At the MACE-MPA-0 (machine-learned potential) level, ZrTaIr2Si2 (Pmn21) shows a wavenumber of the lowest-lying optical phonon at the Brillouin zone centre (negative if imaginary) of 88.94 cm^-1.

At the PET-OMat-S (machine-learned potential) level, TaNbRu2 (P2/m) shows a wavenumber of the lowest-lying optical phonon at the Brillouin zone centre (negative if imaginary) of 62.96 cm^-1.

According to PET-OMat-S+D3(BJ) (machine-learned potential), Cl2LaN2Nb (R3m, #160) has a wavenumber of the lowest-lying optical phonon at the Brillouin zone centre (negative if imaginary) of 104.1 cm^-1.

According to PET-OMat-S (machine-learned potential), NbScSi2 (Pmn2_1, #31) has a wavenumber of the lowest-lying optical phonon at the Brillouin zone centre (negative if imaginary) of 142.4 cm^-1.

According to SevenNet-0 (machine-learned potential), Al2GaLi3O6 (C2/m, #12) has a wavenumber of the lowest-lying optical phonon at the Brillouin zone centre (negative if imaginary) of 167.2 cm^-1.

According to PET-OMat-S (machine-learned potential), Co2NbSb2Sc (R3m, #160) has a wavenumber of the lowest-lying optical phonon at the Brillouin zone centre (negative if imaginary) of 122.4 cm^-1.

At the SevenNet-l3i5 (machine-learned potential) level, Mo3Si8W (Immm, #71) shows a wavenumber of the lowest-lying optical phonon at the Brillouin zone centre (negative if imaginary) of 101.2 cm^-1.

According to DFT (PBE), GeNi2Si (Pmn2_1, #31) has a wavenumber of the lowest-lying optical phonon at the Brillouin zone centre (negative if imaginary) of 118.6 cm^-1.

At the PET-OMat-S (machine-learned potential) level, AlGaPSb (R3m, #160) shows a wavenumber of the lowest-lying optical phonon at the Brillouin zone centre (negative if imaginary) of 66.62 cm^-1.

At the DFT (PBE) level, AlInO3 (R3c, #161) shows a wavenumber of the lowest-lying optical phonon at the Brillouin zone centre (negative if imaginary) of 140.6 cm^-1, a one-third of the trace of the high-frequency dielectric tensor of 4.227, a long-wavelength refractive index n_∞ averaged over polarisation directions of 2.056 and a Δn (n_e − n_o) of -0.066.

At the DFT (PBEsol) level, As3In5Sb2 (I-4m2, #119) shows a wavenumber of the lowest-lying optical phonon at the Brillouin zone centre (negative if imaginary) of 16.20 cm^-1.

At the MACE-MPA-0 (machine-learned potential) level, CSeY2 (R-3m, #166) shows a wavenumber of the lowest-lying optical phonon at the Brillouin zone centre (negative if imaginary) of 130.5 cm^-1.